Computed values

Within CCSD(T)//PBE0-D3(BJ), the gas-phase reaction Ga(nPr)3 → Ga(nPr)2 + nPr (remark: not checked against measurements) is found to have a bond-breaking enthalpy at 298 K of 306.1 kJ/mol.
the gas-phase reaction MoCl2(OH)3 → MoCl2(OH)2 + OH was studied in PBE0-D3(BJ) (remark: not checked against measurements), where its bond-breaking enthalpy at 298 K equals 285.8 kJ/mol and its reaction entropy change at 298 K, 1 bar equals 165 J/(mol K).
the gas-phase reaction Ru(chd)(CO)3 → Ru(CO)3 + chd (chd: 1,3-cyclohexadiene) was studied in ωB97M(2)//PBE0-D3(BJ) (remark: not checked against measurements), where its bond-breaking enthalpy at 298 K equals 304.5 kJ/mol.
the gas-phase reaction SbCl2(SH) → SbCl2 + SH was studied in CCSD(T)//PBE0-D3(BJ) (remark: not checked against measurements), where its bond-breaking enthalpy at 298 K equals 249.2 kJ/mol.
the gas-phase reaction ZrCp2(OH)2 → ZrCp2(OH) + OH was studied in ωB97M-V//PBE0-D3(BJ) (remark: not checked against measurements), where its bond-breaking enthalpy at 298 K equals 440.6 kJ/mol, its Gibbs free energy change of the reaction at 298 K and 1 bar equals 389 kJ/mol, its Gibbs free energy change of the reaction at 500 K and 1 bar equals 354 kJ/mol and its Gibbs free energy change of the reaction at 700 K and 1 bar equals 321 kJ/mol.
Within ωB97M-V//PBE0-D3(BJ), the gas-phase reaction GeBr3 → GeBr2 + Br is found to have a bond-breaking enthalpy at 298 K of 132.3 kJ/mol, a Gibbs free energy change of the reaction at 298 K and 1 bar of 95 kJ/mol, a Gibbs free energy change of the reaction at 500 K and 1 bar of 68 kJ/mol and a Gibbs free energy change of the reaction at 700 K and 1 bar of 42 kJ/mol.
Within CCSD(T)//PBE0-D3(BJ), the gas-phase reaction InMe2Br → InMe2 + Br (remark: not checked against measurements) is found to have a bond-breaking enthalpy at 298 K of 369.5 kJ/mol.
the gas-phase reaction WCl5(thf) → WCl5 + THF (thf: tetrahydrofuran) was studied in ωB97M-V//PBE0-D3(BJ) (remark: this method missed its lab check; spin-orbit coupling is treated only roughly), where its bond-breaking enthalpy at 298 K equals 99.6 kJ/mol, its Gibbs free energy change of the reaction at 298 K and 1 bar equals 47 kJ/mol, its Gibbs free energy change of the reaction at 500 K and 1 bar equals 11 kJ/mol and its Gibbs free energy change of the reaction at 700 K and 1 bar equals -24 kJ/mol.
Within PBE0-D3(BJ), the gas-phase reaction SeH → Se + H is found to have a bond-breaking enthalpy at 298 K of 310.5 kJ/mol and a reaction entropy change at 298 K, 1 bar of 87 J/(mol K).
the gas-phase reaction AlFCl2 → AlCl2 + F was studied in ωB97M-V//PBE0-D3(BJ) (remark: not checked against measurements), where its bond-breaking enthalpy at 298 K equals 641.7 kJ/mol, its Gibbs free energy change of the reaction at 298 K and 1 bar equals 601 kJ/mol, its Gibbs free energy change of the reaction at 500 K and 1 bar equals 573 kJ/mol and its Gibbs free energy change of the reaction at 700 K and 1 bar equals 545 kJ/mol.
Within r2SCAN-D4//PBE0-D3(BJ), the gas-phase reaction AsH → As + H is found to have a bond-breaking enthalpy at 298 K of 278.3 kJ/mol.
Within ωB97M-V//PBE0-D3(BJ), the gas-phase reaction InHMe2 → InHMe + Me (remark: not checked against measurements) is found to have a bond-breaking enthalpy at 298 K of 271.1 kJ/mol, a Gibbs free energy change of the reaction at 298 K and 1 bar of 227 kJ/mol, a Gibbs free energy change of the reaction at 500 K and 1 bar of 195 kJ/mol and a Gibbs free energy change of the reaction at 700 K and 1 bar of 163 kJ/mol.
Within r2SCAN-D4//PBE0-D3(BJ), the gas-phase reaction MgClI → MgCl + I (remark: not checked against measurements) is found to have a bond-breaking enthalpy at 298 K of 321.0 kJ/mol.
the gas-phase reaction Ru(dmap)3 → Ru(dmap)2 + dmap (dmap: 1-dimethylamino-2-propoxo) was studied in PBE0-D3(BJ) (remark: not checked against measurements; a ground state's spin is unsure), where its bond-breaking enthalpy at 298 K equals 240.6 kJ/mol and its reaction entropy change at 298 K, 1 bar equals 252 J/(mol K).
the gas-phase reaction AlMe2(hfac) → AlMe2 + hfac (hfac: hexafluoroacetylacetonato) was studied in ωB97M(2)//PBE0-D3(BJ) (remark: not checked against measurements), where its bond-breaking enthalpy at 298 K equals 585.0 kJ/mol.
the gas-phase reaction Mo(CO)5(SMe2) → Mo(CO)4(SMe2) + CO was studied in ωB97M-V//PBE0-D3(BJ) (remark: this method missed its lab check), where its bond-breaking enthalpy at 298 K equals 144.2 kJ/mol, its Gibbs free energy change of the reaction at 298 K and 1 bar equals 98 kJ/mol, its Gibbs free energy change of the reaction at 500 K and 1 bar equals 65 kJ/mol and its Gibbs free energy change of the reaction at 700 K and 1 bar equals 33 kJ/mol.
the gas-phase reaction MgCp(OEt) → MgCp + OEt was studied in PBE0-D3(BJ) (remark: not checked against measurements), where its bond-breaking enthalpy at 298 K equals 366.5 kJ/mol and its reaction entropy change at 298 K, 1 bar equals 154 J/(mol K).
the gas-phase reaction NI3 → NI2 + I was studied in ωB97M-V//PBE0-D3(BJ) (remark: not checked against measurements), where its bond-breaking enthalpy at 298 K equals 89.8 kJ/mol, its Gibbs free energy change of the reaction at 298 K and 1 bar equals 49 kJ/mol, its Gibbs free energy change of the reaction at 500 K and 1 bar equals 21 kJ/mol and its Gibbs free energy change of the reaction at 700 K and 1 bar equals -7 kJ/mol.
the gas-phase reaction WO2Cl2 → WOCl2 + O was studied in ωB97M(2)//PBE0-D3(BJ) (remark: not checked against measurements; a ground state's spin is unsure), where its bond-breaking enthalpy at 298 K equals 692.3 kJ/mol.
the gas-phase reaction Ru(allyl)2(CO)2 → Ru(allyl)2(CO) + CO was studied in ωB97M-V//PBE0-D3(BJ) (remark: this method missed its lab check), where its bond-breaking enthalpy at 298 K equals 149.5 kJ/mol, its Gibbs free energy change of the reaction at 298 K and 1 bar equals 103 kJ/mol, its Gibbs free energy change of the reaction at 500 K and 1 bar equals 70 kJ/mol and its Gibbs free energy change of the reaction at 700 K and 1 bar equals 37 kJ/mol.
Within PBE0-D3(BJ), the gas-phase reaction GeMe3(SiH3) → GeMe3 + SiH3 is found to have a bond-breaking enthalpy at 298 K of 300.6 kJ/mol and a reaction entropy change at 298 K, 1 bar of 163 J/(mol K).
the gas-phase reaction Zr(SiMe3)Cl3 → ZrCl3 + SiMe3 was studied in PBE0-D3(BJ) (remark: not checked against measurements), where its bond-breaking enthalpy at 298 K equals 227.5 kJ/mol and its reaction entropy change at 298 K, 1 bar equals 174 J/(mol K).
the gas-phase reaction GeMe4 → GeMe3 + Me was studied in r2SCAN-D4//PBE0-D3(BJ), where its bond-breaking enthalpy at 298 K equals 312.0 kJ/mol.
the gas-phase reaction MgCp(OtBu) → MgCp + OtBu was studied in ωB97M-V//PBE0-D3(BJ) (remark: not checked against measurements), where its bond-breaking enthalpy at 298 K equals 407.4 kJ/mol, its Gibbs free energy change of the reaction at 298 K and 1 bar equals 356 kJ/mol, its Gibbs free energy change of the reaction at 500 K and 1 bar equals 318 kJ/mol and its Gibbs free energy change of the reaction at 700 K and 1 bar equals 280 kJ/mol.